{"formula": "HfPd8Sn2", "sg": "C2/m", "xc": "r²SCAN", "unscreened Drude plasma frequency ħω_p [eV]": 3.52, "lowest unscreened intraband plasma energy over electric-field directions [eV]": 3.14, "opaque-surface solar absorptance α_sol [%]": 41, "luminous transmittance of a 10 nm thick film [%]": 23, "hyperbolic spectral bandwidth Δ(ħω) [eV]": 0.00, "mean imaginary dielectric constant ε₂ due to interband transitions at wavelengths of 800 to 2500 nm": 44}
{"formula": "Ag3 In2 Mg3", "sg": "Pmmn", "xc": "r²SCAN", "unscreened Drude plasma frequency ħω_p [eV]": 5.13, "lowest unscreened intraband plasma energy over electric-field directions [eV]": 4.81, "lowest plasmon frequency [eV]": 10.64, "Q_LSP (−ε′/ε″) at 633 nm": 0.49, "opaque-surface solar absorptance α_sol [%]": 27, "luminous transmittance of a 10 nm thick film [%]": 11}
{"formula": "Sc4SiAsSe2", "sg": "P2/m", "xc": "r²SCAN", "unscreened Drude plasma frequency ħω_p [eV]": 3.73, "lowest unscreened intraband plasma energy over electric-field directions [eV]": 3.56, "lowest plasmon frequency [eV]": 17.70, "opaque-surface solar absorptance α_sol [%]": 59, "luminous transmittance of a 10 nm thick film [%]": 38, "hyperbolic spectral bandwidth Δ(ħω) [eV]": 0.00}
{"formula": "Ga1 Mg3 Zn1", "sg": "C2/m", "xc": "r²SCAN", "unscreened Drude plasma frequency ħω_p [eV]": 6.57, "lowest unscreened intraband plasma energy over electric-field directions [eV]": 5.41, "lowest plasmon frequency [eV]": 12.10, "Q_LSP (−ε′/ε″) at 633 nm": 0.45, "opaque-surface solar absorptance α_sol [%]": 23, "luminous transmittance of a 10 nm thick film [%]": 12}
{"formula": "Hf3 Sc1 Ti2", "sg": "P-62m", "xc": "r²SCAN", "unscreened Drude plasma frequency ħω_p [eV]": 2.53, "lowest unscreened intraband plasma energy over electric-field directions [eV]": 2.16, "lowest plasmon frequency [eV]": 8.11, "opaque-surface solar absorptance α_sol [%]": 42, "luminous transmittance of a 10 nm thick film [%]": 18, "hyperbolic spectral bandwidth Δ(ħω) [eV]": 0.00}
{"formula": "Ga3 Mg4 Ni2", "sg": "C2/m", "xc": "r²SCAN", "unscreened Drude plasma frequency ħω_p [eV]": 4.89, "lowest unscreened intraband plasma energy over electric-field directions [eV]": 4.03, "lowest plasmon frequency [eV]": 14.07, "Q_LSP (−ε′/ε″) at 633 nm": 0.42, "opaque-surface solar absorptance α_sol [%]": 36, "luminous transmittance of a 10 nm thick film [%]": 26}
{"formula": "Ag1 Ga4 Zn4", "sg": "I4/mmm", "xc": "r²SCAN", "unscreened Drude plasma frequency ħω_p [eV]": 9.72, "lowest unscreened intraband plasma energy over electric-field directions [eV]": 9.26, "lowest plasmon frequency [eV]": 13.24, "Q_LSP (−ε′/ε″) at 633 nm": 1.7, "opaque-surface solar absorptance α_sol [%]": 11, "luminous transmittance of a 10 nm thick film [%]": 10}
{"formula": "SrPdAu2", "sg": "R-3m", "xc": "r²SCAN", "unscreened Drude plasma frequency ħω_p [eV]": 4.16, "lowest unscreened intraband plasma energy over electric-field directions [eV]": 3.66, "lowest plasmon frequency [eV]": 9.18, "Q_LSP (−ε′/ε″) at 633 nm": 0.40, "opaque-surface solar absorptance α_sol [%]": 38, "luminous transmittance of a 10 nm thick film [%]": 33}